Compound & Space group & Theory & Result & observed \\
\hline
Mg$_3$Pb$_4$S$_3$Se$_4$ & #160 & PET-OMAD-S (machine-learned potential) & stiffness matrix element C44 42.42 GPa; ν$_H$ 0.278; aggregate compressional wave velocity V$_P$ 3.817 km/s; transverse elastic wave velocity in the polycrystal 2.115 km/s; Debye temperature from elastic constants 244.9 K & - \\
PbLaPSe & #160 & MACE-MPA-0+D3(BJ) (machine-learned potential) & stiffness matrix element C44 34.18 GPa; ν$_H$ 0.280; aggregate compressional wave velocity V$_P$ 3.518 km/s; transverse elastic wave velocity in the polycrystal 1.946 km/s; Debye temperature from elastic constants 212.4 K & - \\
InAl$_5$As$_4$Sb$_2$ & #156 & SOGGA & stiffness matrix element C44 23.31 GPa; ν$_H$ 0.306; theoretical Vickers hardness (H$_v$, empirical model) 4.165 GPa; aggregate compressional wave velocity V$_P$ 4.789 km/s; transverse elastic wave velocity in the polycrystal 2.532 km/s; Debye temperature from elastic constants 286.3 K & - \\
SiSn & P63mc & MACE-MPA-0 (machine-learned potential) & stiffness matrix element C44 25.17 GPa; ν$_H$ 0.322; theoretical Vickers hardness (H$_v$, empirical model) 4.038 GPa; aggregate compressional wave velocity V$_P$ 4.783 km/s; transverse elastic wave velocity in the polycrystal 2.451 km/s; Debye temperature from elastic constants 271.2 K & - \\
Ti$_2$ReIr$_2$CoAl$_2$ & #115 & MACE-MPA-0 (machine-learned potential) & stiffness matrix element C44 121.5 GPa; ν$_H$ 0.307; aggregate compressional wave velocity V$_P$ 5.801 km/s; transverse elastic wave velocity in the polycrystal 3.062 km/s; Debye temperature from elastic constants 422.3 K & - \\
tetragonal LiYO$_2$ & - & MACE-MPA-0 (machine-learned potential) & stiffness matrix element C44 57.15 GPa; ν$_H$ 0.370 & - \\
Y$_6$Al$_2$CN & #123 & SevenNet-0 (machine-learned potential) & stiffness matrix element C44 26.76 GPa; ν$_H$ 0.298; aggregate compressional wave velocity V$_P$ 5.162 km/s; transverse elastic wave velocity in the polycrystal 2.767 km/s; Debye temperature from elastic constants 323.9 K & - \\
ordered Mg$_{0.125}$Zn$_{0.875}$S$_{0.5}$Se$_{0.5}$ & #156 & PET-OMat-S (machine-learned potential) & stiffness matrix element C44 22.37 GPa; ν$_H$ 0.304; aggregate compressional wave velocity V$_P$ 4.722 km/s; transverse elastic wave velocity in the polycrystal 2.503 km/s; Debye temperature from elastic constants 296.0 K & - \\
MgLaNi2Al2 & P-3m1 & MACE-MPA-0 (machine-learned potential) & stiffness matrix element C44 30.47 GPa; ν$_H$ 0.270; aggregate compressional wave velocity V$_P$ 4.850 km/s; transverse elastic wave velocity in the polycrystal 2.723 km/s; Debye temperature from elastic constants 340.5 K & - \\
Cs$_2$AgAuS$_2$ & #187 & DFT-PBEsol & stiffness matrix element C44 15.40 GPa; ν$_H$ 0.340; aggregate compressional wave velocity V$_P$ 3.053 km/s; transverse elastic wave velocity in the polycrystal 1.503 km/s; Debye temperature from elastic constants 165.2 K & - \\
ordered Mg$_{0.4}$Cd$_{0.4}$Zn$_{0.2}$Se & #160 & MACE-MPA-0 (machine-learned potential) & stiffness matrix element C44 28.28 GPa; ν$_H$ 0.317; aggregate compressional wave velocity V$_P$ 4.155 km/s; transverse elastic wave velocity in the polycrystal 2.152 km/s; Debye temperature from elastic constants 257.1 K & - \\
NaScS$_2$ & #194 & SevenNet-l3i5 (machine-learned potential) & stiffness matrix element C44 15.65 GPa; ν$_H$ 0.286; aggregate compressional wave velocity V$_P$ 5.718 km/s; transverse elastic wave velocity in the polycrystal 3.128 km/s; Debye temperature from elastic constants 378.7 K & - \\
Sr$_4$PbS$_5$ & #87 & PET-MAD-S 1.6 (machine-learned potential) & stiffness matrix element C44 25.41 GPa; ν$_H$ 0.236; aggregate compressional wave velocity V$_P$ 4.765 km/s; transverse elastic wave velocity in the polycrystal 2.800 km/s; Debye temperature from elastic constants 306.3 K & - \\
Pd4Si & P4/nmm & MACE-MPA-0 (machine-learned potential) & stiffness matrix element C44 50.98 GPa; ν$_H$ 0.339; aggregate compressional wave velocity V$_P$ 4.843 km/s; transverse elastic wave velocity in the polycrystal 2.392 km/s; Debye temperature from elastic constants 320.6 K & Pd4Si (amorphous): Poisson's ratio = 0.416 (293 K) \\
Mg$_4$Hg$_3$S$_6$Se & #160 & PET-OMat-S (machine-learned potential) & stiffness matrix element C44 15.41 GPa; ν$_H$ 0.346; aggregate compressional wave velocity V$_P$ 4.032 km/s; transverse elastic wave velocity in the polycrystal 1.955 km/s; Debye temperature from elastic constants 222.9 K & - \\
Ba2RuN2 & I4/mmm & PET-OMat-S (machine-learned potential) & stiffness matrix element C44 15.77 GPa; ν$_H$ 0.305; aggregate compressional wave velocity V$_P$ 3.829 km/s; transverse elastic wave velocity in the polycrystal 2.027 km/s; Debye temperature from elastic constants 236.7 K & - \\